{"compound": "orthorhombic intermetallic BaAg", "space_group": "Pnma", "method": "PET-OMAD-S (machine-learned potential)", "formation energy [eV/atom]": -0.20}
{"compound": "RuIr2Co", "space_group": "I-4m2", "method": "rev-vdW-DF2", "remark": "doubtful: it includes the strain energy of another functional's geometry", "formation energy [eV/atom]": 0.03}
{"compound": "monoclinic HfZrTiS4Se2", "space_group": "Cm", "method": "rev-vdW-DF2", "formation energy [eV/atom]": -1.50}
{"compound": "monoclinic ordered CuBSTe0.5Se0.5", "space_group": "C2", "method": "DFT (r2SCAN)", "formation energy [eV/atom]": -0.20}
{"compound": "monoclinic intermetallic Pt5Cu7", "space_group": "C2/m", "method": "DFT (r2SCAN)", "formation energy [eV/atom]": -0.14}
{"compound": "orthorhombic zirconium gallium nitride (Zr3GaN)", "space_group": "Cmcm", "method": "r2SCAN+D3(BJ)-ATM", "remark": "doubtful: it includes the strain energy of another functional's geometry", "formation energy [eV/atom]": -1.22}
{"compound": "tetragonal calcium gold copper germanide (CaAuCuGe2)", "space_group": "I-4m2", "method": "mBEEF", "remark": "doubtful: it includes the strain energy of another functional's geometry", "formation energy [eV/atom]": -0.50}
{"compound": "WPt4", "space_group": "I4/m", "method": "hybrid DFT (HSE06)", "remark": "doubtful: it includes the strain energy of another functional's geometry", "formation energy [eV/atom]": -0.33}